DFT results

Bi1 Sb1 Se2 Te1 (space group P2/m), 2D sheet, N = 2 layers | rSCAN | valence band maximum below the vacuum level 5.48 eV
(10-10) wurtzite ZnS surface (space group P63mc), 9.8 Å thick layer | r2SCAN meta-GGA | valence band maximum below the vacuum level 6.21 eV [measured: ZnS (phase not stated): ionisation energy = 7.5 eV]
Hf1 N4 Zr2 (space group I-42d) | PET-OMat-S (machine-learned potential) | cell volume per atom 15.8 Å^3/atom
(111) vacancy-ordered double perovskite Cs2SnBr6 surface, 6.2 Å thick layer | PET-OMat-S (machine-learned potential) | surface energy γ 0.03 J/m^2
(010) O4 Ti1 Zr1 surface (space group P21/m), 3.6 Å thick layer | DFT (PBEsol) | mean NN distance 1.879 Å | extent of the slab's atomic coordinates along the surface normal 2.349 Å | shortest interatomic distance 1.807 Å
Ga3 Pt2, (0001) thin film, about 10 Å thick, with indium in place of the outermost gallium | DFT (PBEsol) | workfunction 3.76 eV
Sb4SeTe5 (space group P-1), neutral Se interstitial, 30-atom cell | DFT (PBEsol) | maximum displacement of a host atom from its unrelaxed position 0.902 Å
Al1 As3 In5 P2 Sb1 (space group Cm) | B3LYP (remark: doubtful: it includes the strain energy of another functional's geometry) | enthalpy of mixing ΔH_mix from the Cm end members In6P2As3Sb and Al6P2As3Sb 16.59 meV/atom